With harmonic transition-state theory on r2SCAN+rVV10//rev-vdW-DF2, we obtain for OH* → H* + O* on tetragonal WSi2(112), Si termination, O precoverage 14.5 nm⁻² (lateral cell area: 1.24 nm²) (remark: the same calculation in rev-vdW-DF2 missed its lab check on clean surfaces' barriers; the surface itself rearranges; the layer rearranges into a higher form than its reference, and a lower one may exist; the layer has a lower arrangement that the search missed; the layer rearranges into a lower form than its reference; may include a further rebuilding of the surface) a lg(k_fwd/s⁻¹) at 200 °C of -7.5, a lg(k_fwd/s⁻¹) at 300 °C of -4.0 and a lg(k_fwd/s⁻¹) at 400 °C of -1.5.

Calculations on one CO2 molecule in amorphous-phase GeS2 (at one cell's bottleneck, in a ring of 10 Ge and 10 S atoms, centred 2.76 Å from the nearest atom of the undisturbed glass, closest contact O to S 2.96 Å) with transition-state theory on r2SCAN+rVV10 (remark: not checked against measurements; a learned potential made the glass; uncertain by an order of magnitude or more; a real film may be far more permeable) yield a base-10 logarithm of the gas permeability of that cell in mol/(m·s·Pa) at 200 °C in the dilute limit of -14.3 and a base-10 logarithm of the gas permeability of that cell in mol/(m·s·Pa) at 400 °C in the dilute limit of -14.4.

With RPBE on r2SCAN+rVV10 geometries, we obtain for a shorted capacitor of polar (Pca21) Hf0.5Zr0.5O2 (001) between Cu(111) electrodes (8 cation planes thick, ordered alloy, fcc Cu strained to fit the film, abrupt single-domain model, polarization counted from cubic fluorite, polarized from bottom to top, with one O moved from the film's outermost layer into the electrode at the top interface, one per 79 Å², neutral cell) (remark: the same calculation in r2SCAN+rVV10 missed its lab check) an energy to transfer that O atom into the electrode of 4.14 eV.

Calculations on an O atom (bonded to 2 Ga and 1 Zn; 3.07 Å from the defect) at interstitial H (charge -1; as a hydroxyl; nearest metals Ga at 2.4 Å, Ga at 2.5 Å, Ga at 2.5 Å, Ga at 2.6 Å and Zn at 2.6 Å) in non-crystalline Ga-Zn oxide of metal composition Ga:Zn = 5:1 with LAK on r2SCAN geometries (remark: such values missed their lab check; a learned potential made the glass; metals trap two of the electrons; includes a lasting rearrangement of the glass) yield an oxygen-17 quadrupolar coupling C_Q of 4.66 MHz.

Calculations on the band of the bend of OH bonded to Hf and Si (one mode per cell) at the reacting site after the step O-H* + Hf(OEt)4 → O-Hf(OEt)3* + EtOH on SiO2(101) (α-cristobalite, 4.9 single silanols/nm²) (A_cell = 1.6 nm²) with rev-vdW-DF2 (remark: not checked against measurements; the product may have lower forms) yield an out-of-plane IR intensity per cell of 46 km/mol.

With r²SCAN, we obtain for an Al-for-Sn substitution in ordered inverse spinel Zn2SnO4 [P4_122, No. 91] an unpaired-electron count n_unp at a net charge of +1 of 0.0, an unpaired-electron count n_unp at a net charge of 0 of 1, an unpaired-electron count n_unp at a net charge of -1 of 0.0 and a m_loc(Al), q = 0, PAW-sphere projection of 0.00 μB.

Calculations on a Mn-for-Si substitution in Si2N2O [Cmc2_1, No. 36] (charge +1, spin 1, about C1 symmetry, nucleus: N with 1 Mn at 1.75 Å and 2 Si at 1.75 to 1.77 Å, 1.75 Å from the atom with the most spin) with PBEsol on HSE06 geometries yield a ¹⁴N isotropic hyperfine coupling constant of -3.03 MHz, a ¹⁴N anisotropic hyperfine constant b (A∥ = a + 2b) of -1.11 MHz, a quadrupolar coupling constant CQ for nitrogen-14 of 1.18 MHz and a Voronoi atomic spin population ρ of 0.044 electrons.

Calculations on an O atom (bonded to 4 Zn at 1.91 to 2.03 Å) in non-crystalline Ga-Zn oxide of metal composition Ga:Zn = 1:1 (defect-free quenched configuration #4) with r²SCAN (remark: such values missed their lab check; a learned potential made the glass; the sign means little, as η is near 1) yield an oxygen-17 quadrupolar coupling C_Q of -2.44 MHz and a quadrupolar asymmetry of 0.97.